- 4H-SiC, C–N complex (C_i–N_i), 4H polytype, charge 0, spin 1/2, about C1 symmetry, nucleus: C with 2 C at 1.43 to 1.50 Å and 1 Si at 1.72 Å, part of the defect and with the most spin: r2SCAN on HSE06 geometries (remark: this charge is never the stable one; in a test radical the isotropic part was over 25% off the all-electron value) ¹³C Fermi contact term a 95.6 MHz, dipolar ¹³C hyperfine coupling constant T (A∥ = a_iso + 2T) 53.4 MHz